Computed values

Compound	Space group	System	Functional	Remark	Result
AlCTaTi	P-3m1, No. 164	-	PBE	-	density of states within about 0.2 eV of the Fermi level 0.271 states/eV per atom
SSeV	-	two-dimensional crystal	PBE	doubtful	density of states within about 0.2 eV of the Fermi level 0.894 states/eV per atom
Au2F6InSc	Fm-3m, No. 225	-	vdW-DF-C09	-	density of states within about 0.2 eV of the Fermi level 0.328 states/eV per atom
C4Ge2Li	Amm2, No. 38	-	PBE	-	density of states within about 0.2 eV of the Fermi level 0.305 states/eV per atom
Hf3Co3Ge2Si	P-6	-	PBEsol	-	density of states within about 0.2 eV of the Fermi level 0.664 states/eV per atom; spin polarisation near the Fermi level 0.45 %; largest spin moment on one atom 0.094 μB
ordered NiSi0.25Ge0.75	Pm, No. 6	+2% equibiaxial strain in (001)	r²SCAN	-	density of states within about 0.2 eV of the Fermi level 0.279 states/eV per atom
AlO3Ti	R-3, No. 148	-	PBEsol	doubtful: the average over energy may be far from the value at the Fermi level itself, and can even change the other way	density of states within about 0.2 eV of the Fermi level 0.389 states/eV per atom
Lu3Sc5Se	P-62m	-	r²SCAN	-	density of states within about 0.2 eV of the Fermi level 1.042 states/eV per atom
AlAsSe2Te2	P-6m2, No. 187	-	PBE	doubtful	density of states within about 0.2 eV of the Fermi level 0.594 states/eV per atom
BaFeO3	Pm-3m	+1.5% shear strain between [001] and [110]	LDA	-	density of states within about 0.2 eV of the Fermi level 0.243 states/eV per atom; spin polarisation near the Fermi level -28.67 %; largest spin moment on one atom 2.694 μB; energy relative to the unstrained cell 1.051 meV/atom; shear stress 1.943 GPa
PSn	P-6m2, No. 187	-	PBE+D3	-	density of states within about 0.2 eV of the Fermi level 0.382 states/eV per atom; mean Fermi velocity 10.49 10⁵ m/s
InLaO4Pd	I4mm, No. 107	-	r²SCAN	doubtful	density of states within about 0.2 eV of the Fermi level 0.058 states/eV per atom
AgAlPtRh	Pmmm, No. 47	-	PBEsol	-	density of states within about 0.2 eV of the Fermi level 0.777 states/eV per atom; mean Fermi velocity 3.497 10⁵ m/s
GePt3Si3Zr	Pm, No. 6	-	PW91	-	density of states within about 0.2 eV of the Fermi level 0.443 states/eV per atom
CGeSi2	P-4m2, No. 115	-	WC	-	density of states within about 0.2 eV of the Fermi level 0.204 states/eV per atom
AgCuTi2	P4mm, No. 99	-	PBEsol	-	density of states within about 0.2 eV of the Fermi level 0.576 states/eV per atom; mean Fermi velocity 3.867 10⁵ m/s
Si2TaZr	Immm, No. 71	-	r²SCAN	-	density of states within about 0.2 eV of the Fermi level 0.418 states/eV per atom; mean Fermi velocity 6.544 10⁵ m/s
ordered W0.125Mo0.875	P2/m, No. 10	(100) in-plane biaxial strain of +2.4%, no out-of-plane cell relaxation	PBE	-	density of states within about 0.2 eV of the Fermi level 0.629 states/eV per atom
bcc Ta	-	-	PBE	-	density of states within about 0.2 eV of the Fermi level 1.307 states/eV per atom; mean Fermi velocity 6.095 10⁵ m/s
C5TaTi4	R-3m, No. 166	+0.75% equibiaxial strain in (0001)	PBEsol	-	density of states within about 0.2 eV of the Fermi level 0.218 states/eV per atom; energy relative to the unstrained cell 2.052 meV/atom; mean in-plane stress, positive in tension 4.396 GPa
Ba2ZrVS6	P-3m1	+0.75% biaxial strain in the (11-20) plane	PBE	-	density of states within about 0.2 eV of the Fermi level 0.387 states/eV per atom; spin polarisation near the Fermi level 60.31 %; largest spin moment on one atom 0.543 μB; energy relative to the unstrained cell 0.661 meV/atom; mean in-plane stress, positive in tension 0.606 GPa
NiIn3	Pm-3m	-	LDA	-	density of states within about 0.2 eV of the Fermi level 0.467 states/eV per atom; mean Fermi velocity 8.946 10⁵ m/s; energy relative to the Immm structure 272.2 meV/atom
FeCoSeTe	-	sheet	rSCAN	doubtful	density of states within about 0.2 eV of the Fermi level 0.444 states/eV per atom
CoTi	R-3m	-	optB86b-vdW	-	density of states within about 0.2 eV of the Fermi level 1.028 states/eV per atom; mean Fermi velocity 3.735 10⁵ m/s; energy relative to the CsCl type structure 304.8 meV/atom